We ran HSE06 on the oxygen-aluminum pair (ON–AlB) in h-boron nitride (at the measured lattice, charge 0, spin 1/2, about Cs symmetry, nucleus: B with 3 N at 1.47 to 1.51 Å, with the most spin) (remark: in a test radical the isotropic part was over 25% off the all-electron value) and found that its principal ¹¹B hyperfine value (smallest in size) is 6.75 MHz, its principal ¹¹B hyperfine value (middle in size) is 7.05 MHz, its principal ¹¹B hyperfine value (largest in size) is 60.1 MHz and its core-polarization part of the isotropic ¹¹B hyperfine coupling is -21.0 MHz. We ran r2SCAN+rVV10 on the band of the symmetric Ge-H stretch of GeH3 bonded to Si (one mode per cell) at the reacting site after the step Ge2H6(g) → GeH3* + GeH3* (at the two atoms of one dimer (bare Si and bare Ge)) on Si (001) (2×1 phase, H-capped elsewhere) (2.4 nm² supercell) (remark: the product may have lower forms) and found that its harmonic wavenumber is 2117 cm-1, its anharmonic wavenumber (Morse estimate) is 2039 cm-1 and its harmonic wavenumber with D in place of H is 1500 cm-1.